1. hexagonal Ta3ZnC2 (No. 194), point defect Zr_Ta (6-fold site), site fraction 1/24: GGA-PBEsol density of states within about 0.4 eV of the Fermi level 0.385 states/eV per atom
2. fluorite-type PtSn2, point defect Sc_Sn, site fraction 1/16: GGA-PBEsol density of states within about 0.4 eV of the Fermi level 0.360 states/eV per atom
3. hexagonal Y5Si3 (No. 193), point defect Sn_Si, site fraction 1/12: r2SCAN+SOC density of states within about 0.4 eV of the Fermi level 0.564 states/eV per atom
4. monoclinic Nb4VC5 (No. 12): HSE06 hybrid DFT density of states within about 0.4 eV of the Fermi level 0.303 states/eV per atom
5. tetragonal V3B2 (No. 127), point defect Li_V (12-fold site), site fraction 1/18: DFT-LDA density of states within about 0.4 eV of the Fermi level 0.455 states/eV per atom
6. delta-Pd2Al3 (P-3m1), Ag substituting for Pd, 1 in 18: rVV10 density of states within about 0.4 eV of the Fermi level 0.237 states/eV per atom
7. HfZr2TiTe8 (P2/m), Sb substituting for Te (next to 1 Ti and 2 Zr), 1 in 16: r2SCAN+D3(BJ) density of states within about 0.4 eV of the Fermi level 0.293 states/eV per atom
8. Mn2Al5 (R-3m), neutral Mn vacancy, 28-atom cell: HISS density of states within about 0.4 eV of the Fermi level 0.231 states/eV per atom
9. rhombohedral RhCr3S6 (No. 148), point defect Zn_Cr (site 2 of 2), site fraction 1/9: HSE06 hybrid DFT density of states within about 0.4 eV of the Fermi level 0.132 states/eV per atom, spin polarisation near the Fermi level 41.02 %, net spin moment of the cell 5 μB, largest spin moment on one atom 2.914 μB
10. Nb3WV2C6 (Pm): r2SCAN meta-GGA density of states within about 0.4 eV of the Fermi level 0.431 states/eV per atom
11. monoclinic Ni5Co3Cu3 (No. 8): GGA-PBEsol density of states within about 0.4 eV of the Fermi level 1.169 states/eV per atom, spin polarisation near the Fermi level -64.87 %, largest spin moment on one atom 1.699 μB, energy of mixing from Ni5Cu6 and Ni5Co6 in the C2/m structure 58.66 meV/atom
12. orthorhombic Sc3AsSeS (No. 44): HSE03 density of states within about 0.4 eV of the Fermi level 0.391 states/eV per atom, energy of mixing from Sc3AsSe2 and Sc3AsS2 in the Immm structure 4.171 meV/atom